{"compound": "Hf6PdGa2", "space_group": "P-62m", "method": "r2SCAN+SOC", "theoretical bandgap energy [eV]": 0.00}
{"compound": "IrCo(001)", "space_group": "I4_1/amd, no. 141", "system": "3.7 Å thick film", "method": "HISS", "theoretical bandgap energy [eV]": 0.00}